Simulation summary

formula & case & method & remark & result \\
\hline
amorphous SiO$_2$ with 4.1 OH/nm² & (cyclopentadienyl)tris(dimethylamido)hafnium adsorbed on a full inhibitor layer of benzotriazole (bound by benzotriazole + OH* → C6H4N3* + H2O; 2.1 per nm²), less one molecule per cell,, surface cell area 1.45 nm² & transition-state theory on optB88-vdW//r2SCAN+rVV10 & not checked against measurements; one patch of a glass that a learned potential made; the reference layer relaxed to a lower form; the slab has a lower form; with estimated vibrations & Arrhenius activation energy of molecular desorption (250 °C) 1.14 eV; log10 of the rate constant of molecular desorption in s⁻¹ (150 °C) 5.5; log10 of the rate constant of molecular desorption in s⁻¹ (250 °C) 8.1; log10 of the rate constant of molecular desorption in s⁻¹ (350 °C) 9.9 \\
amorphous Si$_3$N$_4$ surface with 4.3 NH$_2$ nm⁻² and 4.3 NH nm⁻² & MoO2Br2 adsorbed on a full inhibitor layer of acetylacetone (enol) (bound by Hacac + NH2* → C5H7O2* + NH3; 3.4 per nm²), surface cell area 1.16 nm² & transition-state theory on r2SCAN+rVV10 & not checked against measurements; one patch of a glass that a learned potential made; the slab has a lower form; with estimated vibrations & Arrhenius activation energy of molecular desorption (400 °C) 0.96 eV; log10 of the prefactor of molecular desorption in s⁻¹ (400 °C) 17.2; log10 of the rate constant of molecular desorption in s⁻¹ (250 °C) 7.9; log10 of the rate constant of molecular desorption in s⁻¹ (400 °C) 10.0; log10 of the rate constant of molecular desorption in s⁻¹ (550 °C) 11.3 \\